DFT results

| compound | case | theory | remark | ¹⁷O QCC (C_Q) [MHz] | asymmetry parameter of the nuclear quadrupole interaction |
|---|---|---|---|---|---|
| amorphous form of Ga$_{2}$O$_{3}$ | O atom (bonded to 3 Ga; 2.52 Å from the defect) at an O vacancy (charge 0; the missing O was bonded to 3 Ga; nearest metals Ga at 1.6 Å, Ga at 1.8 Å, Ga at 2.1 Å, Ga at 3.1 Å and Ga at 3.3 Å) | r²SCAN | such values missed their lab check; a learned potential made the glass | 5.99 | 0.31 |